[hybrid DFT (HSE06)] O vacancy with 2 H atoms added near the interface between orthorhombic HfO2(100) and amorphous SiO2, 0.7 Å into the orthorhombic HfO2 from interface 1 (remark: one site in one model; a lower state of another sort isn't counted; not checked against measurements): binding energy (positive if bound) relative to 2 separate atoms of interstitial H 6.1 Å into the orthorhombic HfO2 (Fermi level at mid-gap of orthorhombic HfO2) = 1.16 eV